compound	symmetry	functional	maximum phonon frequency [1/cm]	highest Γ-point LO phonon wavenumber [1/cm]	average phonon frequency ⟨ω⟩ [1/cm]	θ_D (from mean phonon frequency) [K]	max. phononic bandgap width [1/cm]	zero-point energy (ZPE) [meV per atom]
monoclinic Sb2OSe2	C2/m, #12	r2SCAN+rVV10	628	620	180	346	0	33.5